We ran PBEsol on r²SCAN geometries on one impact of a neutral 25 eV Ne atom on Cl-Si(100)(2×1) with one Si-Cl bond on each dimer atom (normal incidence, impact parameter 1.91 Å to Si (1.2 Å below the top) and 0.14 Å to another Si (2.5 Å below the top), slab at 0 K, at the instant of peak force on the projectile) (remark: not checked against measurements; one trajectory, not a mean) and found that its potential energy V (zero for the slab at rest with the projectile far away) is 15.81 eV.